First-principles data

[r2SCAN+rVV10] RuPb2Cl8 (space group C2/m): mean atomic volume = 27 Å^3/atom
[r2SCAN+U] Cr2Ba3SbO9 (space group Ama2): mean atomic volume = 13 Å^3/atom